First-principles data

formula & space group & method & result \\
\hline
silver orthovanadate & C2/c, #15 & PBEsol & mean distance from V to its 4 nearest neighbours 1.734 Å \\
Li6VPO8 & Pm & PBEsol & mean distance from V to its 4 nearest neighbours 1.716 Å; mean distance from P to its 4 nearest neighbours 1.556 Å \\